r²SCAN+rVV10 run on RhBiS in No. 198 finished: magnetic moment per atom = 0.00 μ_B/atom